First-principles data

Compound	Space group	System	Theory	Remark	Result
monoclinic Al6NbTi	C2/m	-	r2SCAN	-	near-Fermi-level density of states (DOS, window half-width ≈ 0.4 eV) 0.303 states/eV per atom
rhombohedral RuSc	R-3m	-	PBE	-	near-Fermi-level density of states (DOS, window half-width ≈ 0.4 eV) 0.888 states/eV per atom; directionally averaged bare plasma frequency 7.340 eV; bare in-plane plasma frequency ω_p,ab 7.332 eV; c-axis Drude plasma frequency 7.357 eV; direction-averaged ρλ 6.313 10⁻¹⁶ Ω m²; basal-plane resistivity scaling figure of merit (ρ_0λ) 6.333 10⁻¹⁶ Ω m²
TaMoCN	P-6m2	B substituting for C, 25% B	r2SCAN	-	near-Fermi-level density of states (DOS, window half-width ≈ 0.4 eV) 0.508 states/eV per atom
tetragonal Zr2HfN3	I4/mmm	substitutional O on the N site (next to 1 Hf and 5 Zr), substituted fraction x = 1/15	r2SCAN	-	near-Fermi-level density of states (DOS, window half-width ≈ 0.4 eV) 0.302 states/eV per atom
orthorhombic Al7Ni	Fmmm	-	PBEsol	-	near-Fermi-level density of states (DOS, window half-width ≈ 0.4 eV) 0.381 states/eV per atom
monoclinic Pt3TiSSe7	Pm	substitutional Br on the Se site (site 6 of 7), with 14.3% bromine	PBE+D3(BJ)	-	near-Fermi-level density of states (DOS, window half-width ≈ 0.4 eV) 0.378 states/eV per atom
Ge2InSbTe5	P3m1	Bi substituting for Te (site 2 of 5), 20% Bi	PBE	-	near-Fermi-level density of states (DOS, window half-width ≈ 0.4 eV) 0.393 states/eV per atom
rhombohedral ScGeSbTe4	R3m	substitutional Sn on the Sb site, substituted fraction x = 1/4	PBE	-	near-Fermi-level density of states (DOS, window half-width ≈ 0.4 eV) 0.131 states/eV per atom
orthorhombic IrRhO4	Cmmm	substitutional vanadium on the Rh site, substituted fraction x = 1/4	PBE	-	near-Fermi-level density of states (DOS, window half-width ≈ 0.4 eV) 0.473 states/eV per atom; spin polarisation in the vicinity of the Fermi level 9.20 %; cell spin magnetic moment 0.506 μ_B; largest on-site spin moment 0.834 μ_B
TiPtSe4	P-3m1	Ta substituting for Ti, 1 in 4	r²SCAN+rVV10	-	near-Fermi-level density of states (DOS, window half-width ≈ 0.4 eV) 0.303 states/eV per atom
hexagonal CdAg3	P63/mmc	-	LDA	doubtful	near-Fermi-level density of states (DOS, window half-width ≈ 0.4 eV) 0.347 states/eV per atom
orthorhombic AlCuRu2	Pmn21	substitutional Ge on the Al site, with 25% germanium	LDA	-	near-Fermi-level density of states (DOS, window half-width ≈ 0.4 eV) 0.968 states/eV per atom
monoclinic Mo3NbS4Se4	Pm	neutral S vacancy defect (site 1 of 4), 24 atoms per supercell	rev-vdW-DF2	-	near-Fermi-level density of states (DOS, window half-width ≈ 0.4 eV) 0.196 states/eV per atom
SnGe	F-43m	-	WC	-	near-Fermi-level density of states (DOS, window half-width ≈ 0.4 eV) 0.088 states/eV per atom
C14 Mg2Sr	-	-	WC	-	near-Fermi-level density of states (DOS, window half-width ≈ 0.4 eV) 0.763 states/eV per atom
triclinic Al4W	P1	-	SCAN	doubtful	near-Fermi-level density of states (DOS, window half-width ≈ 0.4 eV) 0.267 states/eV per atom
orthorhombic TiHfN	Cmmm	substitutional Pb on the Hf site, with 12.5% lead	r2SCAN	-	near-Fermi-level density of states (DOS, window half-width ≈ 0.4 eV) 0.482 states/eV per atom
cubic ditantalum carbide (Ta2C)	Fd-3m	-	optB88-vdW	-	near-Fermi-level density of states (DOS, window half-width ≈ 0.4 eV) 0.673 states/eV per atom
hexagonal Al5W	P6322	-	revTPSS	-	near-Fermi-level density of states (DOS, window half-width ≈ 0.4 eV) 0.186 states/eV per atom
monoclinic Al3Cu2Ir	C2/m	-	PBEsol	-	near-Fermi-level density of states (DOS, window half-width ≈ 0.4 eV) 0.250 states/eV per atom
ZrTiNTe2	-	substitutional Hf on the Zr site in a sheet, substituted fraction x = 1/7	r²SCAN+D3(BJ)	-	near-Fermi-level density of states (DOS, window half-width ≈ 0.4 eV) 0.412 states/eV per atom
monoclinic Pt3TeSSe4	Cm	substitutional Br on the Se site (site 1 of 4), substituted fraction x = 1/12	r²SCAN+D3(BJ)	-	near-Fermi-level density of states (DOS, window half-width ≈ 0.4 eV) 0.287 states/eV per atom
CrB-type calcium monosilicide	-	substitutional Sc on the Ca site, substituted fraction x = 1/16	PBEsol	-	near-Fermi-level density of states (DOS, window half-width ≈ 0.4 eV) 0.461 states/eV per atom
rhombohedral GaAlAsBi	R3m	substitutional Pb on the Ga site, substituted fraction x = 1/7	PBEsol	-	near-Fermi-level density of states (DOS, window half-width ≈ 0.4 eV) 0.156 states/eV per atom